Computed values

compound, space group, case, method, remark, E_form [eV atom⁻¹]
tetragonal ScRhPtSn, "I-4m2, tetragonal", -, GGA-PBEsol, -, -0.90
monoclinic La4AgZn2Al, "C2/m, monoclinic", "ordered, space group C2/m", GGA-PBEsol, -, -0.27
trigonal BaMn2F6, "P-31m, trigonal", -, SCAN, doubtful: it includes the strain energy of another functional's geometry, -3.31
tetragonal MnPb2, "I4/mcm, tetragonal", -, optPBE-vdW, not the ground state; doubtful: it includes the strain energy of another functional's geometry, 0.29
orthorhombic W2Mo2CrC5, "Amm2, orthorhombic", -, r²SCAN-L, doubtful: it includes the strain energy of another functional's geometry, -0.13
hexagonal Ti3Co3Si2Ge, "P-6, hexagonal", -, MACE-MPA-0 (machine-learned potential), -, -0.73
WNi7, Fm-3m, -, SevenNet-0 (machine-learned potential), -, -0.09
monoclinic Co2Pt2Ni3, "Cm, monoclinic", -, BEEF-vdW, doubtful: it includes the strain energy of another functional's geometry, -0.06
hexagonal FeNi7, "P-6m2, hexagonal", -, HSE, -, -0.08
K4TaNb3N8, P-4, -, SevenNet-l3i5 (machine-learned potential), -, -0.85
orthorhombic Lu2Pt3Pd3, "Pmmm, orthorhombic", -, WC, doubtful: it includes the strain energy of another functional's geometry, -0.96
hexagonal Zr6GeBi2, "P-62c, hexagonal", -, r²SCAN, -, -0.47
rhombohedral SnZnGe2O6, "R3, rhombohedral", "R3 site ordering, fraction of unlike pairs = 29%", SevenNet-l3i5 (machine-learned potential), -, -1.34
monoclinic TiPtS4, "P2/m, monoclinic", -, PET-OMat-S (machine-learned potential), doubtful: it includes the strain energy of another functional's geometry, -0.75
monoclinic Sn2ZnO2Cl2, "C2/m, monoclinic", -, SevenNet-l3i5 (machine-learned potential), doubtful: it includes the strain energy of another functional's geometry, -1.23
monoclinic Pb3S2Te, "C2/c, monoclinic", -, optPBE-vdW, -, -0.57
tetragonal Sc2Cu2S5, "P42/m, tetragonal", -, r²SCAN, -, -1.10
trigonal PbCdSe2, "P3m1, trigonal", -, LDA, -, -0.36
Zr2Al3Ni, R-3m, -, HSE, -, -0.62
tetragonal Ba2SeH2, "I4/mmm, tetragonal", -, WC, doubtful: it includes the strain energy of another functional's geometry, -1.11
monoclinic FePd4Mn4, "C2/m, monoclinic", -, HSE, not the ground state; doubtful: it includes the strain energy of another functional's geometry, -0.39
trigonal Hf2Pt2Se7Te, "P3m1, trigonal", -, r²SCAN+rVV10, doubtful: it includes the strain energy of another functional's geometry, -0.98
cubic Nb3Te, "Pm-3n, cubic", -, r²SCAN, -, -0.24
tetragonal Mg2CuAlS4, "I-42m, tetragonal", -, r²SCAN, -, -1.31